- tetragonal SnFr₂I₄ (001) surface [I4/mmm, tetragonal], 9.6-Å-thick slab: PET-MAD-S 1.6+D3(BJ) (machine-learned potential) E_surf 0.14 J/m2
- tetragonal Sn₂Pd₄La (100) surface [P4₂/mnm, tetragonal], 12.0-Å-thick slab: MS0 (remark: doubtful: it includes the strain energy of another functional's geometry) E_surf 1.42 J/m2
- Nb2GaC MAX phase [P63/mmc], (11-20) surface, 6.2 Å film: hybrid DFT (HSE06) (remark: doubtful: it includes the strain energy of another functional's geometry) E_surf 2.63 J/m2
- Ag2BiSbSe4 [Imma], (110) surface, 8.6 Å film: DFT (r2SCAN) E_surf 0.26 J/m2
- hexagonal GaScMg (10-10) surface [P6₃/mmc, hexagonal], 8.2-Å-thick slab: HSE12s (remark: doubtful: it includes the strain energy of another functional's geometry) E_surf 1.64 J/m2
- rhombohedral AgV₃S₆ (11-20) surface [R-3, rhombohedral], 5.5-Å-thick slab: DFT (PBEsol) (remark: doubtful: the reference from which the result counts may be unsound) E_surf 0.46 J/m2
- rhombohedral ZnCaPH (11-20) surface [R-3m, rhombohedral], 9.9-Å-thick slab: PET-OMAD-S (machine-learned potential) E_surf 0.82 J/m2
- orthorhombic ZnPtSr (010) surface [Pnma, orthorhombic], 8.9-Å-thick slab: AM05 E_surf 1.08 J/m2
- half-Heusler LuPtSb [F-43m], (110) surface, 13.7 Å film: MACE-MPA-0 (machine-learned potential) E_surf 1.08 J/m2
- orthorhombic PdIrLa₂ (010) surface [Amm2, orthorhombic], 5.9-Å-thick slab: DFT (PBEsol) E_surf 1.30 J/m2
- rock salt strontium polonide (001) surface, 13.5-Å-thick slab: PBEsol+SOC (remark: doubtful: it includes the strain energy of another functional's geometry) E_surf 0.30 J/m2
- trigonal V₅Nb (10-10) surface [P-3m1, trigonal], 7.4-Å-thick slab: PET-OMat-S (machine-learned potential) E_surf 2.42 J/m2
- monoclinic InBi₂O₄F (010) surface [C2/m, monoclinic], 6.8-Å-thick slab: vdW-DF-cx (remark: doubtful: it includes the strain energy of another functional's geometry) E_surf 1.22 J/m2
- rhombohedral ordered Ga₀.₅Al₀.₅As₀.₅Sb₀.₅ (11-20) surface [R3m, rhombohedral], 4.2-Å-thick slab: DFT (r2SCAN) E_surf 0.51 J/m2
- GaAlNAs [P2221], (110) surface, 7.1 Å film: TM (remark: doubtful: it includes the strain energy of another functional's geometry) E_surf 0.44 J/m2
- monoclinic Mo₈Nb₂Hf (110) surface [C2/m, monoclinic], 9.3-Å-thick slab: MACE-MPA-0 (machine-learned potential) E_surf 2.96 J/m2